DFT results

Within optB86b-vdW, Si substituting for O (site 1 of 2) in hexagonal WO3 (P6/mmm) (3.7% Si) is found to have a theoretical widest gap near the Fermi level of 1.261 eV and a theoretical gap between filled and empty levels of 0.000 eV. When WO3 (hexagonal, P6/mmm) is measured, the optical gap is 3.17 eV (nanostructure, hydrothermal nanosheet film grown with 20% ethanol, UV-Vis Tauc plot).